With r²SCAN, we obtain for ordered Ag$_3$In$_{0.8}$Ga$_{0.2}$ (P4/mmm) an average Bader charge of Ag of -0.13 e, an average Bader charge of In of 0.44 e and an average Bader charge of Ga of 0.25 e.
With HSE, we obtain for GdO$_2$SeTb (P3m1) (remark: 4f levels left out) a theoretical energy band gap of 3.16 eV.
With r2SCAN+U, we obtain for F$_5$OV$_2$ (P1) an electron effective mass for density of states calculations of 6.5 m_e, a conduction-band effective DOS at 300 K of 4.1e+20 cm^-3, an E(next same-spin CB) − E(lowest CB) of 0.02 eV, an energy offset to the CBM of the other spin channel of 1.06 eV, a m$_h$* of 14 m_e and a valence-band density-of-states effective mass of 9.6 m_e.
With r²SCAN, we obtain for MoTa$_3$Zr$_2$ (R-3m) a bulk modulus B$_0$ of 168 GPa.